DFT (r2SCAN) run on Ag2 Sc8 Sn1 (space group C2/m) finished: stiffness matrix element C44 = 40.2 GPa, stiffness matrix element C55 = 25.6 GPa, stiffness matrix element C66 = 43.4 GPa, stiffness matrix element C15 = -11.2 GPa, stiffness matrix element C25 = 7.4 GPa, stiffness matrix element C35 = 4.5 GPa
DFT (r2SCAN) run on Gd1 H1 O1 Se1 (space group P2_1/m) finished: stiffness matrix element C11 = 148 GPa, stiffness matrix element C12 = 36.1 GPa, stiffness matrix element C13 = 45.5 GPa, stiffness matrix element C22 = 110 GPa, stiffness matrix element C23 = 33.8 GPa, stiffness matrix element C33 = 94.8 GPa
r2SCAN+rVV10 run on GaSiTe3 (space group C2/m) (remark: elastically unstable) finished: stiffness matrix element C11 = 28.4 GPa, stiffness matrix element C12 = 7.3 GPa, stiffness matrix element C13 = 8.7 GPa, stiffness matrix element C22 = 105 GPa, stiffness matrix element C23 = 11.3 GPa, stiffness matrix element C33 = 24.6 GPa
DFT (r2SCAN) run on CaB2TeO6 (space group R-3) finished: stiffness matrix element C11 = 228 GPa, stiffness matrix element C12 = 92.0 GPa, stiffness matrix element C13 = 82.6 GPa, stiffness matrix element C33 = 130 GPa, stiffness matrix element C44 = 49.3 GPa, stiffness matrix element C14 = 22.6 GPa
r2SCAN+U run on tavorite lithium cobalt fluorosulfate finished: stiffness matrix element C24 = 9.7 GPa, stiffness matrix element C25 = 1.7 GPa, stiffness matrix element C26 = -11.9 GPa, stiffness matrix element C34 = -1.9 GPa, stiffness matrix element C35 = -6.1 GPa, stiffness matrix element C36 = -2.1 GPa
r2SCAN+rVV10 run on C12H14I6N2 (space group P-1) finished: stiffness matrix element C11 = 21.2 GPa, stiffness matrix element C12 = 8.2 GPa, stiffness matrix element C13 = 5.0 GPa, stiffness matrix element C22 = 15.0 GPa, stiffness matrix element C23 = 11.9 GPa, stiffness matrix element C33 = 32.1 GPa
DFT (r2SCAN) run on Hf3 N2 Zr5 (space group Ibam) finished: stiffness matrix element C11 = 154 GPa, stiffness matrix element C12 = 128 GPa, stiffness matrix element C13 = 104 GPa, stiffness matrix element C22 = 209 GPa, stiffness matrix element C23 = 47.9 GPa, stiffness matrix element C33 = 239 GPa
DFT (r2SCAN) run on Al1 Ba3 O4 (space group Pnma) finished: stiffness matrix element C44 = 39.4 GPa, stiffness matrix element C55 = 34.6 GPa, stiffness matrix element C66 = 33.5 GPa